Computed values

crystal  functional  remark  result
the gas-phase reaction [Bi(OH)3]2 → 2 Bi(OH)3  CCSD(T)//PBE0-D3(BJ)  not checked against measurements  dissociation enthalpy at 298 K 89.5 kJ/mol
gas-phase reaction [ScPh3]2 → 2 ScPh3  PBE0-D3(BJ)  not checked against measurements  dissociation enthalpy at 298 K 270.8 kJ/mol; reaction entropy at 298 K and 1 bar 220 J/(mol K)
gas-phase reaction Nb2I10 → 2 NbI5  r²SCAN-D4//PBE0-D3(BJ)  not checked against measurements  dissociation enthalpy at 298 K 39.5 kJ/mol
gas-phase reaction [ZrH4]2 → 2 ZrH4  PBE0-D3(BJ)  not checked against measurements  dissociation enthalpy at 298 K 193.8 kJ/mol; reaction entropy at 298 K and 1 bar 131 J/(mol K)
gas-phase reaction [ZnH(NEt2)]2 → 2 ZnH(NEt2)  ωB97M(2)//PBE0-D3(BJ)  not checked against measurements  dissociation enthalpy at 298 K 132.4 kJ/mol
gas-phase reaction [MoF5]2 → 2 MoF5  CCSD(T)//PBE0-D3(BJ)  not checked against measurements; a ground state's spin is unsure  dissociation enthalpy at 298 K 134.3 kJ/mol
gas-phase reaction [GeCl2]2 → 2 GeCl2  ωB97M-V//PBE0-D3(BJ)  not checked against measurements  dissociation enthalpy at 298 K 71.5 kJ/mol; Gibbs energy of reaction at 298 K and 1 bar 23 kJ/mol; Gibbs energy of reaction at 500 K and 1 bar -12 kJ/mol; Gibbs energy of reaction at 700 K and 1 bar -46 kJ/mol
gas-phase reaction [In(CF3)3]2 → 2 In(CF3)3  ωB97M(2)//PBE0-D3(BJ)  the dimer is a loose pair  dissociation enthalpy at 298 K 83.8 kJ/mol